First-principles data

compound	space group	theory	remark	formation energy referenced to the P6/mmm phases of SrZn5 and SrPd5 [meV/atom]
SrZn2Pd3 intermetallic	P6/mmm	vdW-DF2	doubtful: the cell and its end members may not have kept one structure	-323.6